* non-crystalline InGaZnO4, In atom (bonded to 5 O at 2.00 to 2.25 Å), quenched sample no. 7, free of defects: r2SCAN with semicore states (remark: such values missed their lab check, which had only other elements; a learned potential made the glass; the sign means little, as η is near 1) quadrupole coupling C_Q of ¹¹⁵In -150 MHz
* amorphous In-Ga-Zn oxide (In:Ga:Zn = 3:1:1), In atom (bonded to 6 O; 3.08 Å from the defect) at interstitial H (charge +1; as a hydroxyl; nearest metals Zn at 2.4 Å, In at 2.6 Å, Ga at 2.7 Å, In at 3.1 Å and In at 3.1 Å): HSE06 on r2SCAN geometries (remark: such values missed their lab check, which had only other elements; a learned potential made the glass) quadrupole coupling C_Q of ¹¹⁵In 285 MHz
* non-crystalline In–Ga–Zn oxide with [In]:[Ga]:[Zn] = 4:1:1, In atom (bonded to 4 O at 2.04 to 2.13 Å), quenched sample no. 1, free of defects: r2SCAN with semicore states (remark: such values missed their lab check, which had only other elements; a learned potential made the glass) quadrupole coupling C_Q of ¹¹⁵In -285 MHz
* non-crystalline In–Ga–Zn oxide with [In]:[Ga]:[Zn] = 4:2:3, In atom (bonded to 5 O; 2.78 Å from the defect) at an O vacancy holding one H (charge -1; as H on metal; the missing O was bonded to 1 In, 1 Ga and 1 Zn; nearest metals Zn at 1.8 Å, In at 1.8 Å, In at 2.8 Å, In at 2.9 Å and Ga at 3.1 Å): HSE06 on r2SCAN geometries (remark: such values missed their lab check, which had only other elements; a learned potential made the glass; metals trap two of the electrons, and in HSE06 such forms are almost never as stable as charge +1) quadrupole coupling C_Q of ¹¹⁵In 371 MHz
* non-crystalline In–Ga–Zn oxide with [In]:[Ga]:[Zn] = 2:2:1, In atom (with a share of the trapped electrons; neighbours O at 2.18, 2.19, 2.22, 2.25 and 2.32 Å; nearest metal In at 2.86 Å; 4.14 Å from the defect) at interstitial H (charge -1; as a hydroxyl; nearest metals Ga at 2.3 Å, In at 2.4 Å, In at 2.4 Å, Zn at 2.5 Å and Ga at 2.5 Å): HSE06 on r2SCAN geometries (remark: such values missed their lab check, which had only other elements; a learned potential made the glass; it may ionize in a larger cell; metals trap two of the electrons, and in HSE06 such forms are almost never as stable as charge +1) quadrupole coupling C_Q of ¹¹⁵In -138 MHz, field-gradient asymmetry η 0.71
* amorphous In-Ga-Zn oxide (In:Ga:Zn = 2:1:1), In atom (bonded to 6 O; 3.15 Å from the defect) at interstitial H (charge -1; as a hydroxyl; nearest metals Zn at 2.1 Å, Zn at 2.3 Å, Ga at 2.3 Å, In at 2.7 Å and In at 3.0 Å): LAK on r2SCAN geometries (remark: such values missed their lab check, which had only other elements; a learned potential made the glass; it may ionize in a larger cell; metals trap two of the electrons, and in HSE06 such forms are almost never as stable as charge +1) quadrupole coupling C_Q of ¹¹⁵In -147 MHz
* non-crystalline In–Ga–Zn oxide with [In]:[Ga]:[Zn] = 3:2:1, In atom (bonded to 5 O; 2.71 Å from the defect) at interstitial H (charge +1; as a hydroxyl; nearest metals In at 2.5 Å, In at 2.7 Å, In at 2.7 Å, In at 2.9 Å and Ga at 2.9 Å): LAK on r2SCAN geometries (remark: such values missed their lab check, which had only other elements; a learned potential made the glass) quadrupole coupling C_Q of ¹¹⁵In 198 MHz
* a-InGaO (In:Ga = 3:1), In atom (bonded to 6 O; 3.71 Å from the defect) at an O vacancy holding one H (charge -1; as H on metal; the missing O was bonded to 2 In and 2 Ga; nearest metals Ga at 2.0 Å, In at 2.2 Å, In at 2.4 Å, Ga at 2.5 Å and Ga at 3.3 Å): HSE06 on r2SCAN geometries (remark: such values missed their lab check, which had only other elements; a learned potential made the glass; it may ionize in a larger cell; metals trap two of the electrons, and in HSE06 such forms are almost never as stable as charge +1; includes a lasting rearrangement of the glass) quadrupole coupling C_Q of ¹¹⁵In 181 MHz
* non-crystalline In–Ga–Zn oxide with [In]:[Ga]:[Zn] = 10:1:1, In atom (neighbours O at 2.01, 2.04, 2.11, 2.37 and 2.40 Å; nearest metal In at 3.06 Å; 2.48 Å from the defect) at an O vacancy (charge +2; the missing O was bonded to 3 In; nearest metals In at 2.3 Å, In at 2.5 Å, In at 3.0 Å, In at 3.2 Å and In at 3.5 Å): LAK on r2SCAN geometries (remark: such values missed their lab check, which had only other elements; a learned potential made the glass) quadrupole coupling C_Q of ¹¹⁵In -402 MHz, field-gradient asymmetry η 0.29
* a-InZnO (In:Zn = 2:1), In atom (bonded to 6 O; 3.06 Å from the defect) at interstitial H (charge -1; as H on metal; nearest metals In at 1.9 Å, In at 1.9 Å, In at 3.0 Å, In at 3.1 Å and In at 3.4 Å): r2SCAN meta-GGA (remark: such values missed their lab check, which had only other elements; a learned potential made the glass; the structure isn't a minimum in HSE06; usually not the lowest form at this charge) quadrupole coupling C_Q of ¹¹⁵In 336 MHz, field-gradient asymmetry η 0.59
* amorphous In-Ga oxide (In:Ga = 1:1), In atom (bonded to 5 O; to 6 O without the defect; 3.77 Å from the defect) at an O vacancy (charge +2; the missing O was bonded to 1 In and 2 Ga; nearest metals In at 2.1 Å, Ga at 2.2 Å, Ga at 2.3 Å, Ga at 2.7 Å and Ga at 3.2 Å): r2SCAN meta-GGA (remark: such values missed their lab check, which had only other elements; a learned potential made the glass; includes a lasting rearrangement of the glass) quadrupole coupling C_Q of ¹¹⁵In -169 MHz, field-gradient asymmetry η 0.87
* non-crystalline In–Ga–Zn oxide with [In]:[Ga]:[Zn] = 3:1:2, In atom (bonded to 5 O; 3.91 Å from the defect) at an O vacancy holding one H (charge +1; as H on metal; the missing O was bonded to 2 In and 1 Ga; nearest metals In at 2.0 Å, In at 2.4 Å, Ga at 2.4 Å, Ga at 3.2 Å and Zn at 3.5 Å): HSE06 on r2SCAN geometries (remark: such values missed their lab check, which had only other elements; a learned potential made the glass; the sign means little, as η is near 1) quadrupole coupling C_Q of ¹¹⁵In 149 MHz
* non-crystalline In–Ga–Zn oxide with [In]:[Ga]:[Zn] = 1:2:1, In atom (bonded to 6 O; 3.52 Å from the defect) at an O vacancy holding one H (charge -1; as H on metal; the missing O was bonded to 1 Ga and 3 Zn; nearest metals Zn at 1.7 Å, Zn at 1.8 Å, Zn at 2.3 Å, Ga at 2.8 Å and In at 3.5 Å): r2SCAN meta-GGA (remark: such values missed their lab check, which had only other elements; a learned potential made the glass; metals trap two of the electrons, and in HSE06 such forms are almost never as stable as charge +1) quadrupole coupling C_Q of ¹¹⁵In 140 MHz, field-gradient asymmetry η 0.35
* a-InZnO (In:Zn = 1:3), In atom (with a share of the trapped electrons; neighbours O at 2.09, 2.22, 2.25 and 2.47 Å; nearest metal Zn at 2.91 Å; 3.88 Å from the defect) at an O vacancy holding one H (charge -1; as H on metal; the missing O was bonded to 1 In and 3 Zn; nearest metals Zn at 2.0 Å, Zn at 2.1 Å, Zn at 2.4 Å, In at 2.5 Å and Zn at 3.1 Å): HSE06 on r2SCAN geometries (remark: such values missed their lab check, which had only other elements; a learned potential made the glass; it may ionize in a larger cell; metals trap two of the electrons, and in HSE06 such forms are almost never as stable as charge +1; includes a lasting rearrangement of the glass) quadrupole coupling C_Q of ¹¹⁵In -275 MHz, field-gradient asymmetry η 0.73
* amorphous In-Ga-Zn oxide (In:Ga:Zn = 2:1:2), In atom (bonded to 5 O; 3.33 Å from the defect) at an O vacancy holding one H (charge +1; as H on metal; the missing O was bonded to 2 Ga and 1 Zn; nearest metals Ga at 1.8 Å, Zn at 2.1 Å, Ga at 2.3 Å, Zn at 2.9 Å and In at 3.2 Å): r2SCAN meta-GGA (remark: such values missed their lab check, which had only other elements; a learned potential made the glass) quadrupole coupling C_Q of ¹¹⁵In -169 MHz, field-gradient asymmetry η 0.78
* non-crystalline In–Ga–Zn oxide with [In]:[Ga]:[Zn] = 5:1:6, In atom (bonded to 6 O; 3.20 Å from the defect) at interstitial H (charge +1; as a hydroxyl; nearest metals Zn at 2.3 Å, Zn at 2.5 Å, In at 2.5 Å, In at 2.7 Å and In at 2.9 Å): LAK on r2SCAN geometries (remark: such values missed their lab check, which had only other elements; a learned potential made the glass) quadrupole coupling C_Q of ¹¹⁵In 242 MHz
* non-crystalline In2O3, In atom (neighbours O at 2.05, 2.13, 2.19 and 2.20 Å; H at 1.88 Å; nearest metal In at 3.32 Å; 1.88 Å from the defect) at an O vacancy holding one H (charge +1; as H on metal; the missing O was bonded to 3 In; nearest metals In at 2.2 Å, In at 2.2 Å, In at 2.3 Å, In at 3.8 Å and In at 3.8 Å): r2SCAN meta-GGA (remark: such values missed their lab check, which had only other elements; a learned potential made the glass) quadrupole coupling C_Q of ¹¹⁵In -192 MHz, field-gradient asymmetry η 0.24
* non-crystalline In–Ga–Zn oxide with [In]:[Ga]:[Zn] = 5:1:3, In atom (bonded to 5 O; 3.04 Å from the defect) at an O vacancy holding two H (charge +2; as one H on metal and a hydroxyl; the missing O was bonded to 3 In and 1 Zn; nearest metals In at 2.1 Å, In at 2.1 Å, In at 2.6 Å, Zn at 2.7 Å and In at 3.6 Å): LAK on r2SCAN geometries (remark: such values missed their lab check, which had only other elements; a learned potential made the glass; includes a lasting rearrangement of the glass) quadrupole coupling C_Q of ¹¹⁵In -278 MHz
* non-crystalline In–Ga–Zn oxide with [In]:[Ga]:[Zn] = 1:1:2, In atom (bonded to 5 O; to 6 O without the defect; 3.96 Å from the defect) at interstitial H (charge +1; as a hydroxyl; nearest metals Zn at 2.3 Å, In at 2.6 Å, In at 2.8 Å, Ga at 2.8 Å and Zn at 3.3 Å): HSE06 on r2SCAN geometries (remark: such values missed their lab check, which had only other elements; a learned potential made the glass) quadrupole coupling C_Q of ¹¹⁵In -311 MHz